## Si* on Al/Ru-terminated RuAl(110), 1.3 Si atoms per nm², energetically preferred site
rev-vdW-DF2 results
lowest of three vibrational eigenfrequencies with only the Si atom free to move: 149 1/cm
vibrational wavenumber of Si in the frozen host (intermediate mode of three): 276 1/cm
frequency ν of the stiffest of the three localized Si modes with the host held fixed: 346 1/cm

## α-cristobalite SiO2(101) with 4.9 single silanols per nm², reaction O-SnCl* + Sb(SiMe3)3 → O-Sn(Sb(SiMe3)2)* + SiMe3Cl (ligand swap with a co-reactant; following O-H* + SnCl2 → O-SnCl* + HCl; the grafted Sn is bonded to one O and one OH of the surface), 1.63 nm² cell
HSE06-D3(BJ)//r2SCAN+rVV10 results
remark: not checked against measurements
energy of adsorption before reaction, with negative values for bound states: -1.38 eV
E_rxn (separated products vs. separated reactants): -0.43 eV
reaction energy from separated reactants to adsorbed products, before desorption: -0.79 eV
product desorption energy: 0.37 eV

## dissociation of adsorbed Rh(cyclo[C(CHCH3)CHCHCHCH]) into Rh* and cyclo[C(CHCH3)CHCHCHCH]* on Rh(100)
harmonic transition-state theory on rev-vdW-DF2 results
remark: this method missed its lab check on barriers; DFT didn't follow the whole path
300 °C reverse rate constant per site at unit coverages, log10(k/s⁻¹): 6.6

## partially F-terminated AlN(0001) (three F to every four top Al atoms), C atom (bonded to 3 H and Ga, and to Al of the surface; C-Ga 2.10 Å, C-surface Al 2.08 Å) of intact adsorbed GaMe3, θ = 1.00 nm⁻²
HSE06 ΔSCF on r2SCAN+rVV10 geometries results
remark: its lab check passed, but had no case like this; the slab has an unscreened polarization field; the slab's own field lowers the top's lines by roughly 0.55 eV against the substrate's; at best metastable, as a reacted form is lower; a bond of the surface opens
C 1s core ionization energy (relative to the vacuum level of the surface with no adsorbate, calibrated using one experimental peak): 289.84 eV

## elementary step SiCl2* → SiCl* + Cl* on the Si termination of Mo3Si(110) at 11.8 nm⁻² O precoverage, 1.35 nm² surface supercell
RPBE//rev-vdW-DF2 results
remark: the surface itself rearranges; the layer rearranges into a higher form than its reference, and a lower one may exist; the layer has a lower arrangement that the search missed; the saddle has no imaginary mode on a rigid slab
E_a from the adsorbed reactant: 0.62 eV

## short-circuited Cu/PbTiO3/Cu heterostructure (tetragonal P4mm film, all layers (001)-oriented), 16 cation planes, TiO2/PbO terminated (bottom/top), fcc Cu electrodes strained to the film, abrupt monodomain model, P pointing toward the top interface, planes counted from the interface P points away from
r2SCAN+rVV10 results
remark: not checked against measurements; the electrode is strained by up to 8.7%
layer-projected DOS at the Fermi energy, cation layer 7: 6.1e-06 per eV per cation
layer-projected DOS at the Fermi energy, cation layer 8: 1.9e-07 per eV per cation
layer-projected DOS at the Fermi energy, cation layer 9: 3.5e-06 per eV per cation
layer-projected DOS at the Fermi energy, cation layer 10: 2.1e-06 per eV per cation
layer-projected DOS at the Fermi energy, cation layer 11: 7.5e-05 per eV per cation
layer-projected DOS at the Fermi energy, cation layer 12: 0.00010 per eV per cation

## aqueous [Sr(C6H5O2)(H2O)7]⁺, square antiprismatic, singlet, ligand bound by 1 phenolic O, protonated at phenolic O; ligand, in any protonation state: catecholate
ωB97M-V/SMD//B3LYP-D4 with 12 explicit outer waters results
total IAO charge on the outer water molecules: 0.14 e

## clean SnO2(110) (rutile), ligand transfer O* + COF2 → O-COF* + F*, which hands F to a top Sn atom (originally bonded to 5 O), surface unit cell of 1.29 nm²
transition-state theory on RPBE//r2SCAN+rVV10 results
remark: not checked against measurements; a barrierless path may exist; a higher saddle may lie on the way; sensitive to the slab's thickness; the saddle covers only a later part of the step
log10 of the reaction rate per free site (s⁻¹) from the gas at 1 Torr and 350 °C: -3.8
lg(k/s⁻¹) at 150 °C, reactant already adsorbed: 3.3
lg(k/s⁻¹) at 250 °C, reactant already adsorbed: 5.1
lg(k/s⁻¹) at 350 °C, reactant already adsorbed: 6.3

## zincblende gallium monoarsenide [F-43m, no. 216], Ga_As–Ga_As center, charge +1, spin 1/2, about Cs symmetry, nucleus: Ga with 5 Ga at 2.38 to 2.91 Å, part of the defect, 2.91 Å from the atom with the most spin
hybrid DFT (HSE06) results
remark: the ground state is unsure
Voronoi spin population of the atom: -0.012 electrons
p-orbital spin population in the atom's PAW sphere: -0.012 electrons

## 2HF-mediated cleavage of the Si–N bond in the SiO_xN_y cluster Si(OSiH3)(NH2)2–NHSiH3 in aqueous solution, associative mechanism, 3 additional explicit waters, preformed etchant complex at 1 mol/L
LC-ωPBE-D3(BJ)/SMD//B3LYP-D4 results
remark: this method missed its lab check
Gibbs free energy of the reactant complex relative to the separated reactants at 25 °C: -4.1 kJ mol⁻¹
Gibbs free energy change at 25 °C from the separated reactants to transition state 1 (Si-F bond-forming step): 4.7 kJ mol⁻¹
relative free energy ΔG of the adduct IM1 at 25 °C (separated reactants taken as zero): -41.6 kJ mol⁻¹
ΔG‡ of TS2 (2 H transfers) measured from the separated reactants at 25 °C: -41.0 kJ mol⁻¹
G(INT2, adduct) − G(separated reactants) at 25 °C: -62.3 kJ mol⁻¹
ΔG(isolated reactants → TS3) at 25 °C with the Si-O bond forming in TS3: -40.7 kJ mol⁻¹

## amorphous oxide of Ga and Zn in the atomic ratio 2:1, Ga atom (bonded to 5 O; 4.00 Å from the defect) at interstitial H (charge -1; as a hydroxyl; nearest metals Zn at 2.3 Å, Ga at 2.4 Å, Ga at 2.5 Å, Zn at 2.6 Å and Ga at 3.3 Å)
DFT (r2SCAN) results
remark: not checked against measurements; a learned potential made the glass; it may ionize in a larger cell; metals trap two of the electrons; without the cell's charged background, about 0.2 eV higher per unit of positive charge; with the core hole its sign may differ
Ga 1s XPS binding energy shift (initial-state approximation) referenced to the mean of all Ga sites in the defect-free film: 0.22 eV
initial-state Ga 1s core-level binding energy shift relative to the same atom in the defect-free structure: 0.13 eV

## ZrB2 [P6/mmm], Ga on B's site, rich limits set by the pure elements or spontaneous vacancies, ignoring other compounds
optB86b-vdW on r2SCAN geometries results
remark: not checked against measurements; may not be converged with the cell's size
Ga impurity formation energy in the Zr-rich limit, referenced to bulk Ga: 1.32 eV
Ga impurity formation energy in the B-rich limit, referenced to bulk Ga: 2.90 eV

## reaction Ru(CH2CHCH2)2(cod)* → Ru(CH2CHCH2)(CH2CCH2)(cod)* + H* on Ru(0001) precovered with 7.5 NH per nm², 1.59 nm² cell, cod: 1,5-cyclooctadiene
r2SCAN+rVV10//rev-vdW-DF2 results
remark: the same calculation in rev-vdW-DF2 missed its lab check on clean surfaces' barriers; the layer has a lower arrangement that the search missed
E_a from the adsorbed reactant: 0.46 eV

## polar orthorhombic (Pca21) ZrO2 with Al on 6.25% of the cation sites and compensating vacancies on 1.56% of the O sites, with the dopants filling adjacent cation planes in turn, normal to the polar phase's c axis, stress-free, Zr30Al2O63 cell, uniform polarization reversal with the polar and spacer layers swapping roles
HSE06 on r2SCAN+rVV10 geometries results
remark: not checked against measurements
polarisation switching barrier: 31.7 meV per formula unit

## bare α-Al2O3(0001), reaction SiH3* → SiH2* + H* (further dissociation; following SiH3(NiPr2) → SiH3* + NiPr2*; the grafted Si is bonded to one O of the surface), 1.37 nm² cell
r2SCAN+rVV10 results
remark: not checked against measurements
energy of reaction: -0.49 eV
reaction energy for forming the product at the most favorable site found: -0.94 eV

## 4H-SiC [P63mc], Cl on C's site next to interstitial F, 4H polytype, charge -1, spin 1/2, on the hexagonal site of C, about C1 symmetry, nucleus: Si with 4 C at 1.88 to 1.90 Å and 1 Si at 2.64 Å, 2.64 Å from the atom with the most spin
DD-PBE0 on HSE06 geometries results
Voronoi spin population of the atom: 0.053 electrons